{"compound": "La₃Ga", "space_group": "Pm3̄m, cubic", "method": "r2SCAN", "mean atomic volume [A^3/atom]": 30.0}
{"compound": "La₆PtSb₂", "space_group": "P6̄2m, hexagonal", "method": "r2SCAN+rVV10", "mean atomic volume [A^3/atom]": 31.3}